- fluorite calcium fluoride, Fᵢ-V_{Ca}, charge state -1: r2SCAN meta-GGA (remark: such values missed their lab check, which had only other elements) initial-state Ca 2p BE shift vs. the perfect crystal (avg. of 2 atoms, 3.7 Å from defect center) -0.40 eV, initial-state Ca 2p BE shift vs. the perfect crystal (avg. of 4 atoms, 3.8 Å from defect center) -0.62 eV